MoPt (Pmma), +2.25% biaxial strain in the (010) plane, other dimensions held by DFT-PBEsol -> average nearest-neighbor distance 2.719 angstrom, shortest Pt–neighbor distance in the first coordination shell 2.719 angstrom, distance from Pt to its farthest first-shell neighbor 2.857 angstrom
GaPd2Hf (Fm-3m, No. 225), on the lattice of HfPd2Al by DFT-PBEsol -> average nearest-neighbor distance 2.748 angstrom, average Ga-site bond length (8 nearest neighbors) 2.748 angstrom
GaCu2Sc (Fm-3m, No. 225), on the lattice of ScNi2Ga by DFT-PBEsol -> average nearest-neighbor distance 2.582 angstrom, average Cu-site bond length (8 nearest neighbors) 2.582 angstrom
ScAl3 (scandium trialuminide) (Pm-3m, No. 221), on the lattice of ScPt3 by DFT-PBEsol -> average nearest-neighbor distance 2.794 angstrom, average Al-site bond length (12 nearest neighbors) 2.794 angstrom
AlCuTi2 (Pmm2, No. 25), on the lattice of Ru2CuAl by DFT-PBEsol -> average nearest-neighbor distance 2.587 angstrom, average Ti-site bond length (12 nearest neighbors) 2.650 angstrom
CaMg2As2 (P-3m1), on the lattice of CaMg2Sb2 by DFT-PBEsol -> average nearest-neighbor distance 2.903 angstrom, average As-site bond length (7 nearest neighbors) 3.015 angstrom
TaWN2 (P3m1, No. 156), on the lattice of WMoN2 by DFT-r2SCAN -> average nearest-neighbor distance 1.963 angstrom, average Ta-site bond length (4 nearest neighbors) 2.046 angstrom
ordered Ga0.5Al0.5P (P3m1, No. 156), on the lattice of InAlP2 by DFT-PBEsol -> average nearest-neighbor distance 2.452 angstrom, average Ga-site bond length (4 nearest neighbors) 2.457 angstrom
In2S3 (Cc) by DFT-PBEsol -> average nearest-neighbor distance 2.457 angstrom, cell parameter a 11.96 angstrom, cell length b 6.936 angstrom, c lattice constant 7.344 angstrom, conventional unit cell angle β 123.5 degrees, average In-site bond length (4 nearest neighbors) 2.514 angstrom
BaAu2 (P6/mmm), +1% biaxial strain in the (10-10) plane, other dimensions held by DFT-PBEsol -> average nearest-neighbor distance 2.998 angstrom, shortest Au–neighbor distance in the first coordination shell 2.771 angstrom, distance from Au to its farthest first-shell neighbor 2.772 angstrom
FeSe2 (iron diselenide) (Pnnm, No. 58), on the lattice of FeTe2 by DFT-PBEsol -> average nearest-neighbor distance 2.506 angstrom, average Se-site bond length (3 nearest neighbors) 2.539 angstrom
Co2RhW (P4/mmm, No. 123), on the lattice of TaRhCo2 by DFT-PBEsol -> average nearest-neighbor distance 2.599 angstrom, average W-site bond length (12 nearest neighbors) 2.606 angstrom
AlCaSiH (P3m1, No. 156), on the lattice of SrAlSiH by DFT-PBEsol -> average nearest-neighbor distance 2.124 angstrom, average Ca-site bond length (3 nearest neighbors) 2.470 angstrom
Zn2Nb (Fd-3m, No. 227), on the lattice of ZrZn2 by DFT-PBEsol -> average nearest-neighbor distance 2.721 angstrom, average Nb-site bond length (16 nearest neighbors) 3.051 angstrom
FeS2 (ferrous disulfide) (Pa-3, No. 205), on the lattice of RuS2 by DFT-PBEsol (remark: doubtful) -> average nearest-neighbor distance 2.279 angstrom, average Fe-site bond length (6 nearest neighbors) 2.329 angstrom
antifluorite dilithium telluride, +2.4% uniaxial strain along [111], other dimensions held by DFT-PBEsol -> average nearest-neighbor distance 2.805 angstrom, shortest Te–neighbor distance in the first coordination shell 2.805 angstrom, distance from Te to its farthest first-shell neighbor 2.844 angstrom